## tetragonal CaY2ScCo in P4/mmm
r²SCAN results
ΔEf: 0.03 eV per atom

## tetragonal AlCrSnO6 in P42nm
r2SCAN+U results
ΔEf: -2.18 eV per atom

## Ba3Ga2ZrO8 in P-3m1
r²SCAN results
ΔEf: -2.89 eV per atom

## monoclinic PoCl in C2/m
r2SCAN+rVV10 results
ΔEf: -0.57 eV per atom

## triclinic C7H12ClNO3S in P-1
r2SCAN+rVV10 results
ΔEf: -0.42 eV per atom

## tetragonal La4PS3 in I4/mmm
r2SCAN+rVV10 results
ΔEf: -2.34 eV per atom

## monoclinic C12H18Br2 in P21/c
r2SCAN+rVV10 results
ΔEf: -0.07 eV per atom

## orthorhombic BaCuMg2Se4 in Cmcm
r²SCAN results
ΔEf: -1.29 eV per atom

## trigonal AgNbTeO6 in P-31c
r²SCAN results
ΔEf: -1.56 eV per atom

## LaRu2B2 in Fddd
r²SCAN results
ΔEf: -0.59 eV per atom

## monoclinic LiCa2IrO6 in P21/c
r²SCAN results
ΔEf: -2.01 eV per atom

## Zr3Cu2Zn in Cmmm
r²SCAN results
ΔEf: -0.17 eV per atom

## triclinic Y4Zr3O12 in P-1
r²SCAN results
ΔEf: -3.84 eV per atom

## tetragonal BaPdGa3 in I4mm
r²SCAN results
ΔEf: -0.60 eV per atom

## monoclinic La3CuGa in P21/m
r²SCAN results
ΔEf: -0.29 eV per atom

## monoclinic Ti6CSe2 in C2/m
r²SCAN results
ΔEf: -0.86 eV per atom

## orthorhombic Ni3IrZn4 in Pmmm
r²SCAN results
ΔEf: -0.25 eV per atom

## rhombohedral PbBi2Se4 in R-3m
r2SCAN+rVV10 results
ΔEf: -0.50 eV per atom

## monoclinic Nb5VRu4 in C2/m
r²SCAN results
ΔEf: -0.26 eV per atom

## monoclinic ErBiI6 in C2
r2SCAN+rVV10 results
ΔEf: -1.05 eV per atom

## tetragonal BaLaSb in I4/mmm
r2SCAN+rVV10 results
ΔEf: -1.09 eV per atom

## orthorhombic Ti6Co5 in Cmmm
r²SCAN results
ΔEf: -0.27 eV per atom

## triclinic C18H10N2O in P-1
r2SCAN+rVV10 results
ΔEf: 0.06 eV per atom

## orthorhombic Y4As3Te in Pmmm
r2SCAN+rVV10 results
ΔEf: -1.79 eV per atom

## rhombohedral Ca4ScNb3N8 in R-3m
r²SCAN results
ΔEf: -1.49 eV per atom

## monoclinic Na2MgMoO4 in P2/m
r2SCAN+U results
ΔEf: -2.25 eV per atom

## monoclinic Li4RhZrO6 in C2
r²SCAN results
ΔEf: -2.24 eV per atom

## rhombohedral Na2CdMnCl6 in R3
r2SCAN+U results
ΔEf: -1.72 eV per atom

## Fr2CeAgCl6 in Fm-3m
r2SCAN+U results
ΔEf: -2.14 eV per atom

## tetragonal Zr2Zn in I4/mmm
r²SCAN results
ΔEf: -0.20 eV per atom

## C3H6Cl4CuN2O in P21/c
r2SCAN+rVV10 results
ΔEf: -0.50 eV per atom

## monoclinic LiAgBr4 in C2/c
r2SCAN+rVV10 results
ΔEf: -0.69 eV per atom